Within r2SCAN, the tetragonal TaMo<sub>2</sub>Be<sub>2</sub>(201) surface [P4/mbm] is found to have an electron work function of 4.69 eV. tetragonal potassium tetraperoxotantalate [I-42m] was studied in a calculation of effective masses (r2SCAN on HSE06's structure, without spin-orbit coupling), where its conduction-band density of states effective mass equals 2.99 mₑ, its m*<sub>DOS</sub>,h equals 8.65 mₑ, its direction-averaged hole mass equals 5.79 mₑ, its closest approach in energy of the next band to the lowest conduction band in the vicinity of the CBM equals 0.00 eV, its lightest principal electron mass equals 1.13 mₑ and its effective electron mass m<sub>n</sub>* in the direction of largest mass equals 2.32 mₑ.